First-principles data

formula	system	theory	remark	result
a free-standing (100) film of 5 cation layers cut from monoclinic (P21/c) ZrO2	bare	one-shot HSE06 on r2SCAN+rVV10 orbitals and geometries	this method missed its lab check; the k-mesh can miss a band edge	ionisation energy (from the bulk band edge, face with the higher vacuum level) 8.51 eV; ionisation energy (from the bulk band edge, face with the lower vacuum level) 8.24 eV
isolated slab with 6 metal-atom layers built from bulk P21/c HfO₂ in the (001) orientation	HCl coverage of 1 per 26 Å² on each side	r2SCAN+rVV10	the same calculation in HSE06 missed its lab check; sensitive to the arrangement of H; the k-mesh can miss a band edge	ionisation energy (from the bulk band edge, mean of both faces) 7.90 eV
free-standing Hf₀.₅Zr₀.₅O₂ slab (parent phase: polar orthorhombic Pca21, orientation: (001), cation layers: 2)	alternating hafnium and zirconium planes, polar c axis, oxygen replaced with fluorine in a 1:2 ratio, 2 O replaced for every 26 Å² of each face, faces designated by the polarization as cut	r2SCAN+rVV10	not checked against measurements; the film left that phase as it relaxed, and what it became depends on the search; the k-mesh can miss a band edge	ionisation energy (polarization's positive face) 7.91 eV; ionisation energy (polarization's negative face) 7.91 eV; electron affinity (polarization's positive face) 3.12 eV; electron affinity (polarization's negative face) 3.12 eV; calculated band gap (counting any surface states) 4.79 eV